We ran TASK on r²SCAN geometries on SnO₂ (P42/mnm) heavily doped with Se to 1.7×10²¹ cm⁻³ (3.12% substitution of O) (dopants neutral and periodically arranged, cell fixed at undoped r2SCAN, Wyckoff site symmetry m, no SOC) (remark: not checked against measurements; another form is close in energy, and other methods may prefer it) and found that its root-mean-square matrix element for electron scattering by dopants, multiplied by the cell volume, at wavevector transfer 0.82 Å⁻¹ and 1.90 eV from the band edge is 49 eV Å³.

When cubic In₂O₃ (space group Ia-3) in which Y replaces 1.56% of the In atoms (4.8×10²⁰ cm⁻³) (uncharged dopants in a regular array, each next to 6 oxygen atoms, r2SCAN lattice as before doping, point symmetry 2 at the dopant, SOC ignored) is calculated with TASK on r²SCAN geometries (remark: not checked against measurements; another form is close in energy, and other methods may prefer it), the root-mean-square matrix element for electron scattering by dopants, multiplied by the cell volume, at wavevector transfer 0.54 Å⁻¹ and 0.99 eV from the band edge is 65 eV Å³.

When AlAs (F-43m) with a substitutional selenium concentration of 1.4×10²¹ cm⁻³ (6.25% of the arsenic sublattice) (without spin-orbit coupling, periodic arrangement of neutral dopant atoms, undoped bulk r2SCAN cell dimensions) is calculated with TASK on r²SCAN geometries (remark: not checked against measurements), the root-mean-square matrix element for electron scattering by dopants, multiplied by the cell volume, at wavevector transfer 1.11 Å⁻¹ and 0.00 eV from the band edge is 59 eV Å³.

When anatase TiO₂ (I41/amd) doped with Hf on 1.56% of the Ti sites (4.6×10²⁰ cm⁻³) (without spin-orbit coupling, periodic arrangement of neutral dopant atoms, undoped bulk r2SCAN cell dimensions) is calculated with LAK on r²SCAN geometries (remark: not checked against measurements), the root-mean-square matrix element for electron scattering by dopants, multiplied by the cell volume, at wavevector transfer 0.66 Å⁻¹ and 0.12 eV from the band edge is 37 eV Å³.

When hexagonal SiC (4H, P6₃mc) containing 3.8×10²⁰ Sb atoms/cm³ in place of 0.781% of the C atoms (periodic neutral impurity centers of 3m symmetry, hexagonal site with a first shell of 4 Si, pristine r2SCAN lattice vectors, non-SOC calculation) is calculated with TASK on r²SCAN geometries (remark: not checked against measurements; another form is close in energy, and other methods may prefer it), the root-mean-square matrix element for electron scattering by dopants, multiplied by the cell volume, at wavevector transfer 1.18 Å⁻¹ and 0.00 eV from the band edge is 240 eV Å³.

When Te-site-doped CdTe (F-43m) with 4.5×10²⁰ I atoms per cm³ (3.12% of that sublattice) (without spin-orbit coupling, r2SCAN+rVV10 cell size and shape kept as before doping, periodically spaced neutral dopants) is calculated with TASK on r²SCAN geometries (remark: not checked against measurements), the root-mean-square matrix element for electron scattering by dopants, multiplied by the cell volume, at wavevector transfer 0.48 Å⁻¹ and 1.21 eV from the band edge is 3 eV Å³.

When Sb-site-doped InSb (F-43m) with 4.5×10²⁰ As atoms per cm³ (3.12% of that sublattice) (without spin-orbit coupling, r2SCAN+rVV10 cell size and shape kept as before doping, periodically spaced neutral dopants) is calculated with TASK on r²SCAN geometries (remark: not checked against measurements), the root-mean-square matrix element for electron scattering by dopants, multiplied by the cell volume, at wavevector transfer 0.83 Å⁻¹ and 0.74 eV from the band edge is 120 eV Å³.

When Zn₂SnO₄ (P₄₁₂₂) doped to 1.5×10²¹ cm⁻³ with Sb on the Sn sublattice (12.5% of sites) (without spin-orbit coupling, periodic arrangement of neutral dopant atoms, undoped bulk r2SCAN cell dimensions) is calculated with r²SCAN (remark: not checked against measurements), the root-mean-square matrix element for electron scattering by dopants, multiplied by the cell volume, at wavevector transfer 0.81 Å⁻¹ and 1.69 eV from the band edge is 66 eV Å³.

We ran LAK on r²SCAN geometries on anatase TiO₂ (I41/amd) doped with W on 3.12% of the Ti sites (9.1×10²⁰ cm⁻³) (without spin-orbit coupling, periodic arrangement of neutral dopant atoms, undoped bulk r2SCAN cell dimensions) (remark: not checked against measurements) and found that its root-mean-square matrix element for electron scattering by dopants, multiplied by the cell volume, at wavevector transfer 0.66 Å⁻¹ and 0.12 eV from the band edge is 56 eV Å³.

We ran r²SCAN on MgZnO₂ (Pmc2₁) containing 6.6×10²⁰ cm⁻³ Mo dopants on Mg sites (Mo occupancy of 3.12% of the Mg sites) (ordered alloy, periodic array of neutral dopants, at the undoped r2SCAN lattice, site symmetry 1, no spin-orbit coupling) (remark: not checked against measurements; another form is close in energy, and other methods may prefer it) and found that its root-mean-square matrix element for electron scattering by dopants, multiplied by the cell volume, at wavevector transfer 0.56 Å⁻¹ and 0.78 eV from the band edge is 68 eV Å³.

We ran LAK on r²SCAN geometries on Ti-doped rutile GeO₂ (P42/mnm) with 2.08% of the Ge sites substituted (7.5×10²⁰ cm⁻³) (without spin-orbit coupling, periodic arrangement of neutral dopant atoms, undoped bulk r2SCAN cell dimensions) (remark: not checked against measurements) and found that its root-mean-square matrix element for electron scattering by dopants, multiplied by the cell volume, at wavevector transfer 0.62 Å⁻¹ and 1.07 eV from the band edge is 52 eV Å³.

When rutile GeO₂ (P42/mnm) containing 2.2×10²¹ cm⁻³ substitutional Ce on Ge sites (6.25% site fraction) (neutral dopant superlattice, lattice fixed at the undoped r2SCAN value, D_2h site, without SOC) is calculated with LAK on r²SCAN geometries (remark: not checked against measurements; another form is close in energy, and other methods may prefer it), the root-mean-square matrix element for electron scattering by dopants, multiplied by the cell volume, at wavevector transfer 0.90 Å⁻¹ and 1.89 eV from the band edge is 6 eV Å³.

We ran r²SCAN on InGaZnO4 (R3m) with Lu on 11.1% of the Zn sites (1.4×10²¹ cm⁻³) (crystal with Ga and Zn in separate layers, periodic array of neutral dopants, at the undoped r2SCAN lattice, no spin-orbit coupling) (remark: not checked against measurements) and found that its root-mean-square matrix element for electron scattering by dopants, multiplied by the cell volume, at wavevector transfer 0.73 Å⁻¹ and 1.51 eV from the band edge is 5 eV Å³.

When Se-doped InAlP₂ (P4̅m2), 3.12% Se_P, 6.8×10²⁰ cm⁻³ (non-SOC calculation, ordered alloy host at its undoped r2SCAN lattice constants, periodic neutral impurity array) is calculated with HSE06 on r²SCAN geometries (remark: not checked against measurements), the root-mean-square matrix element for electron scattering by dopants, multiplied by the cell volume, at wavevector transfer 1.11 Å⁻¹ and 0.14 eV from the band edge is 89 eV Å³.

We ran LAK on r²SCAN geometries on Zn₂SnO₄ (P₄₁₂₂) with a 3.12% Al fraction on the Zn sublattice (7.7×10²⁰ cm⁻³) (neutral dopants periodically arranged on sites with 6-fold oxygen coordination, undoped lattice constants from r2SCAN, SOC omitted) (remark: not checked against measurements) and found that its root-mean-square matrix element for electron scattering by dopants, multiplied by the cell volume, at wavevector transfer 0.63 Å⁻¹ and 1.11 eV from the band edge is 22 eV Å³.

We ran r²SCAN on BP (F-43m) with a substitutional germanium concentration of 2.7×10²¹ cm⁻³ (6.25% of the boron sublattice) (without spin-orbit coupling, periodic arrangement of neutral dopant atoms, undoped bulk r2SCAN cell dimensions) (remark: not checked against measurements) and found that its root-mean-square matrix element for electron scattering by dopants, multiplied by the cell volume, at wavevector transfer 1.39 Å⁻¹ and 0.10 eV from the band edge is 80 eV Å³.

When F-doped InGaZnO₄ (R3m, 1% of O sites, 4.9×10²⁰ cm⁻³) (Ga, Zn in separate layers, ordered array of neutral dopants, site adjacent to 1 Ga and 3 Zn atoms, undoped-host r2SCAN cell, site point group 3m, SOC off) is calculated with r²SCAN (remark: not checked against measurements; another form is close in energy, and other methods may prefer it), the root-mean-square matrix element for electron scattering by dopants, multiplied by the cell volume, at wavevector transfer 0.50 Å⁻¹ and 0.80 eV from the band edge is 49 eV Å³.

We ran r²SCAN on α-Ga₂O₃:Si (R-3c) with Si_Ga on 6.25% of Ga sites, 2.6×10²¹ cm⁻³ (without spin-orbit coupling, periodic arrangement of neutral dopant atoms, undoped bulk r2SCAN cell dimensions) (remark: not checked against measurements) and found that its root-mean-square matrix element for electron scattering by dopants, multiplied by the cell volume, at wavevector transfer 0.86 Å⁻¹ and 1.91 eV from the band edge is 24 eV Å³.

We ran r²SCAN on BP (F-43m) with C on 6.25% of the B sites (2.7×10²¹ cm⁻³) (periodic array of neutral dopants, at the undoped r2SCAN lattice, no spin-orbit coupling) (remark: not checked against measurements) and found that its root-mean-square matrix element for electron scattering by dopants, multiplied by the cell volume, at wavevector transfer 1.39 Å⁻¹ and 0.10 eV from the band edge is 62 eV Å³.

When 2H-MoSe2 (P63/mmc) with Re on 4.17% of the Mo sites (6.7×10²⁰ cm⁻³) (bulk layered crystal, periodic array of neutral dopants, at the undoped r2SCAN+rVV10 lattice, no spin-orbit coupling) is calculated with TASK on r²SCAN+rVV10 geometries (remark: not checked against measurements), the root-mean-square matrix element for electron scattering by dopants, multiplied by the cell volume, at wavevector transfer 0.63 Å⁻¹ and 0.01 eV from the band edge is 22 eV Å³.

When R-3c α-Ga₂O₃ with 1.56% Mo_Ga (Mo concentration 6.5×10²⁰ cm⁻³) (without spin-orbit coupling, periodic arrangement of neutral dopant atoms, undoped bulk r2SCAN cell dimensions) is calculated with TASK on r²SCAN geometries (remark: not checked against measurements), the root-mean-square matrix element for electron scattering by dopants, multiplied by the cell volume, at wavevector transfer 0.59 Å⁻¹ and 1.04 eV from the band edge is 37 eV Å³.

When Si₃Ge:P (host space group P-4m2, [P] = 3.8×10²⁰ cm⁻³, 1.04% of Si sites) (ordered alloy, periodic neutral doping, site next to 4 Si atoms, host r2SCAN lattice (no dopant-induced strain), site symmetry -42m, without spin-orbit coupling) is calculated with TASK on r²SCAN geometries (remark: not checked against measurements; another form is close in energy, and other methods may prefer it), the root-mean-square matrix element for electron scattering by dopants, multiplied by the cell volume, at wavevector transfer 0.57 Å⁻¹ and 0.21 eV from the band edge is 29 eV Å³.

When InGaZnO4 (R3m) with Sr on 11.1% of the Zn sites (1.4×10²¹ cm⁻³) (crystal with Ga and Zn in separate layers, periodic array of neutral dopants, at the undoped r2SCAN lattice, no spin-orbit coupling) is calculated with LAK on r²SCAN geometries (remark: not checked against measurements), the root-mean-square matrix element for electron scattering by dopants, multiplied by the cell volume, at wavevector transfer 0.73 Å⁻¹ and 1.51 eV from the band edge is 20 eV Å³.

When Zn₂SnO₄ (P₄₁₂₂) doped to 1.5×10²¹ cm⁻³ with Ga on the Zn sublattice (6.25% of sites) (uncharged dopants in a regular array, each next to 6 oxygen atoms, r2SCAN lattice as before doping, point symmetry 2 at the dopant, SOC ignored) is calculated with TASK on r²SCAN geometries (remark: not checked against measurements; another form is close in energy, and other methods may prefer it), the root-mean-square matrix element for electron scattering by dopants, multiplied by the cell volume, at wavevector transfer 0.81 Å⁻¹ and 1.69 eV from the band edge is 22 eV Å³.